Within vdW-DF2, Rh2Ni in P-3m1 is found to have a magnetization M of 0.14 μB/atom.